Y incorporated on the La sublattice (15-fold site) in monoclinic La<sub>2</sub>Zn<sub>5</sub>Sn [P2<sub>1</sub>/m, monoclinic] (1/8 substitution) was studied in r2SCAN+rVV10, where its substitution energy equals 0.0 eV.
Se incorporated on the Te sublattice (next to 1 Cd and 3 Mg) in trigonal Mg<sub>3</sub>Cd<sub>3</sub>S<sub>4</sub>Te<sub>2</sub> [P3m1, trigonal] (1/8 substitution) was studied in hybrid DFT (HSE06) (remark: doubtful: it includes the strain energy of another functional's geometry), where its substitution energy equals -0.9 eV.
Within DFT (r2SCAN), Si incorporated on the Ga sublattice (4-fold site) in orthorhombic Ca<sub>2</sub>AgGa<sub>3</sub>Al<sub>4</sub> [C222, orthorhombic] (1/9 substitution) is found to have a substitution energy of 0.4 eV.
Ti incorporated on the Sc sublattice (next to 2 As and 3 S) in monoclinic Sc<sub>8</sub>As<sub>4</sub>S<sub>3</sub> [C2/m, monoclinic] (1/16 substitution) was studied in MS-PBEl (remark: doubtful: it includes the strain energy of another functional's geometry), where its substitution energy equals 1.4 eV.